Calculations on HN(CH<sub>3</sub>)<sub>2</sub>(ads) → N(CH<sub>3</sub>)<sub>2</sub>(ads) + H(ads) on ε-TaN(10-11) (N termination) with rev-vdW-DF2 yield a N-H distance in the transition state (breaking bond) of 1.40 Å, a magnitude of the transition state's imaginary frequency (rigid slab) of 1296 cm-1, a net Bader charge on the adsorbate in the transition state of -0.38 e and a zero-point correction to the forward barrier of -0.21 eV.